Simulation summary

At the rVV10 level, rhombohedral MoV₂S₆ (R3̄) (under uniaxial strain of +0.8% in the [112̄0] direction) shows an a of 5.612 Å, a lattice parameter c of 17.65 Å, a density of 4.020 g cm⁻³, a mean nearest-neighbor separation of 2.384 Å, a minimum distance from Mo to its nearest neighbors of 2.435 Å and a longest Mo–neighbour distance in the first coordination sphere of 2.439 Å.
At the DD-r2SCANH level, monoclinic C₃BrN (P2₁/m) shows a calculated bandgap of 6.47 eV.